{"formula": "hafnia", "sg": "Pca2₁", "case": "Oᵢ–Si_Hf", "xc": "HSE", "remark": "shallow levels aren't counted", "highest stable charge [e]": 2}
{"formula": "monoclinic ZrO2", "sg": "P21/c", "case": "F on O's site", "xc": "HSE", "remark": "shallow levels aren't counted", "highest stable charge [e]": 1, "lowest stable charge [e]": 0}
{"formula": "zincblende indium phosphide", "sg": "F-43m", "case": "Zn_In–P_In", "xc": "HSE", "remark": "shallow levels aren't counted", "highest stable charge [e]": 1, "lowest stable charge [e]": -1}
{"formula": "beta-Ga2O3", "sg": "C2/m", "case": "Zr on Ga's site next to interstitial H", "xc": "HSE", "remark": "shallow levels aren't counted", "highest stable charge [e]": 2, "lowest stable charge [e]": 0}
{"formula": "α-Al2O3", "sg": "R-3c", "case": "Cl on O's site next to Zn on Al's site", "xc": "HSE", "remark": "shallow levels aren't counted", "highest stable charge [e]": 2, "lowest stable charge [e]": 0}
{"formula": "α-quartz silica", "case": "Hᵢ–Hf_Si", "xc": "HSE", "remark": "shallow levels aren't counted", "highest stable charge [e]": 1, "lowest stable charge [e]": -1}
{"formula": "β-silicon nitride", "case": "C_N–C_N", "xc": "HSE", "remark": "shallow levels aren't counted", "highest stable charge [e]": 0, "lowest stable charge [e]": -2}
{"formula": "diamond cubic Si", "sg": "Fd-3m", "case": "Au on Si's site next to Se on Si's site", "xc": "HSE", "remark": "shallow levels aren't counted", "highest stable charge [e]": 2, "lowest stable charge [e]": -1}
{"formula": "wurtzite gallium nitride", "sg": "P6₃mc", "case": "O_N–O_N", "xc": "HSE", "remark": "shallow levels aren't counted", "highest stable charge [e]": 2, "lowest stable charge [e]": 0}
{"formula": "InGaZnO4", "sg": "P2/m", "case": "vacancy of In next to interstitial H, an ordered alloy", "xc": "HSE", "remark": "v_In–H_i(+2) can rearrange into a lower defect; the host may rearrange around v_In–H_i(+2); shallow levels aren't counted", "highest stable charge [e]": 2}
{"formula": "4H-silicon carbide", "sg": "P6₃mc", "case": "Be_Si–B_C", "xc": "HSE", "remark": "B_C–Be_Si(+3) can rearrange into a lower defect; B_C–Be_Si can rearrange into a lower defect; shallow levels aren't counted", "highest stable charge [e]": 3}
{"formula": "α-quartz germania", "sg": "P3₁21", "case": "Vac_Ge–F_O", "xc": "HSE", "remark": "a lower state of F_O–v_Ge(+2) may be missing; F_O–v_Ge can rearrange into a lower defect; shallow levels aren't counted", "highest stable charge [e]": 2}
{"formula": "bixbyite In2O3", "sg": "Ia-3", "case": "Sn on In's site next to Zn on In's site", "xc": "HSE", "remark": "shallow levels aren't counted", "highest stable charge [e]": 1, "lowest stable charge [e]": 0}
{"formula": "diamond-cubic germanium", "sg": "Fd-3m", "case": "Fᵢ", "xc": "HSE", "remark": "shallow levels aren't counted", "highest stable charge [e]": 1, "lowest stable charge [e]": -1}
{"formula": "rutile titanium dioxide", "case": "Nb_Ti–Mg_Ti", "xc": "HSE", "remark": "sensitive to the host's soft mode; the host may rearrange around Mg_Ti–Nb_Ti(+1); shallow levels aren't counted", "highest stable charge [e]": 1}
{"formula": "ZB gallium arsenide", "case": "Sn_Ga–Cu_Ga", "xc": "HSE", "remark": "shallow levels aren't counted", "highest stable charge [e]": 0, "lowest stable charge [e]": -1}
{"formula": "zincblende cadmium telluride", "sg": "F-43m", "case": "Ag_Cd", "xc": "HSE", "remark": "shallow levels aren't counted", "highest stable charge [e]": 0, "lowest stable charge [e]": -1}
{"formula": "zincite (zinc oxide)", "case": "Liᵢ–Ag_Zn", "xc": "HSE", "remark": "shallow levels aren't counted", "highest stable charge [e]": 1, "lowest stable charge [e]": 0}
{"formula": "C-type yttria", "case": "Zr_Y–Ca_Y", "xc": "HSE", "remark": "shallow levels aren't counted", "highest stable charge [e]": 1, "lowest stable charge [e]": -2}
{"formula": "ordered Hf₀.₅Zr₀.₅O₂", "sg": "Pc", "case": "Sc_Hf–La_Zr, chemically ordered alloy", "xc": "HSE", "remark": "the host may rearrange around La_Zr–Sc_Hf(+2); shallow levels aren't counted", "highest stable charge [e]": 2}
{"formula": "wurtzite aluminum nitride", "sg": "P6₃mc", "case": "Sc_Al–Ge_Al", "xc": "HSE", "remark": "shallow levels aren't counted", "highest stable charge [e]": 1}
{"formula": "hafnium silicate", "sg": "I4₁/amd", "case": "N_O–F_O", "xc": "HSE", "remark": "F_O–N_O(+5) may not be converged; the host may rearrange around F_O–N_O(+5); shallow levels aren't counted", "highest stable charge [e]": 5}
{"formula": "C", "sg": "Fd-3m", "case": "S on C's site next to interstitial C", "xc": "HSE", "remark": "shallow levels aren't counted", "highest stable charge [e]": 2}
{"formula": "zincblende zinc sulphide", "sg": "F-43m", "case": "Hᵢ–Vac_Zn", "xc": "HSE", "remark": "the host may rearrange around v_Zn–H_i(+1); shallow levels aren't counted", "highest stable charge [e]": 1}